Calculated properties

Calculations on a defect pair of a substitutional C impurity at the Al site and a substitutional Cl impurity at the O site in α-Al2O3 (charge +1, spin 1/2, about C1 symmetry, nucleus: Cl with 3 Al at 2.13 to 2.27 Å and 1 C at 2.39 Å, part of the defect, 2.39 Å from the atom with the most spin) with PBEsol on HSE06 geometries (remark: the sign means little, as η is near 1) yield a quadrupole coupling eQVzz/h of ³⁵Cl of 10.9 MHz.
With r2SCAN on HSE06 geometries, we obtain for a defect pair of a substitutional Cl impurity at the O site and a substitutional Sr impurity at the Zr site in monoclinic ZrO2 in P2_1/c, #14 (charge -2, spin 1/2, on the O site with 3 Zr at a mean 2.09 Å, about C1 symmetry, nucleus: Cl with 2 Zr at 2.45 to 2.49 Å, 2 O at 2.60 to 2.68 Å and 1 Sr at 2.74 Å, part of the defect, 2.49 Å from the atom with the most spin) (remark: the sign means little, as η is near 1) a quadrupole coupling eQVzz/h of ³⁵Cl of -12.7 MHz.